According to HISS + transition-state theory with r2SCAN prefactors, an interstitial H2 molecule in amorphous In-Ga-Zn oxide (In:Ga:Zn = 5:1:6) (mean over sites beside voids) (remark: a learned potential made the glass; not checked against measurements) has a log10 rate constant (s⁻¹) for the lowest-barrier conversion of H2 into one metal-bound H and a hydroxyl, q = 0, T = 100 °C of 6.0, a log10 rate constant (s⁻¹) for the lowest-barrier conversion of H2 into one metal-bound H and a hydroxyl, q = 0, T = 250 °C of 7.8 and a log10 rate constant (s⁻¹) for the lowest-barrier conversion of H2 into one metal-bound H and a hydroxyl, q = 0, T = 400 °C of 8.7.

At the r2SCAN-D4/SMD//B3LYP-D4 with no outer waters level, the aqueous conversion of [MoCl(OH)4(H2O)]⁻ (distorted octahedral, triplet) to [MoCl(OH)4]⁻ (trigonal bipyramidal, triplet) (liquid water as the balancing species) (remark: not checked against measurements) shows a ΔG⦵ at 25 °C of -10.9 kJ mol⁻¹.

At the r2SCAN+rVV10//rev-vdW-DF2 level, adsorbed BH3 on Rh(211) (remark: the same calculation in rev-vdW-DF2 missed its lab check on binding energies; the slab's lower magnetic state isn't used) shows a harmonic Gibbs free energy of adsorption at 10 Pa and 200 °C of -1.91 eV, a harmonic Gibbs free energy of adsorption at 10 Pa and 300 °C of -1.66 eV and a harmonic Gibbs free energy of adsorption at 10 Pa and 400 °C of -1.42 eV.

At the HSE06 level, Nb4B3C2 [No. 63] (r2SCAN-relaxed structure, c < a < b) shows a G/A (ballistic) across (111) of 0.408 ×10¹⁵ S/m².